When Cr$_4$PtGaS$_8$ [F$\bar{4}$3m, No. 216] is calculated with PBEsol+DMFT, the calculated bandgap is 0.0 eV.
When Mg$_3$NBi [Pm$\bar{3}$m, No. 221] is calculated with DFT-r2SCAN, the calculated bandgap is 1.1 eV.
We ran DFT-r2SCAN on B$_3$Al$_2$P$_2$Sb$_3$ [R3m, No. 160] and found that its volume is 19 Å³/atom.
When Na$_2$TlBiI$_4$Br$_2$ [P1, No. 1] is calculated with r2SCAN+D4, the ε$_∞$ (isotropic average) is 4.322 and the zero-frequency electronic refractive index (directional average) is 2.079.
When Nb$_2$S$_5$ [C2/c, No. 15] is calculated with PET-OMat-S (machine-learned potential), the E$_f$ is -0.7 eV per atom.
When HfRh$_2$Ni [P4/mmm, No. 123] is calculated with AM05, the E$_f$ is -0.7 eV per atom.
We ran DFT-HSE06 on ScZrN2 [P4/mmm] (-1% uniaxial strain along [110]) and found that its volume is 11 Å³/atom.
When WCo$_3$Al$_2$ [P4/mmm, No. 123] (biaxially strained by +1.5% in the (001) plane) is calculated with DFT-HSE06, the volume is 12 Å³/atom.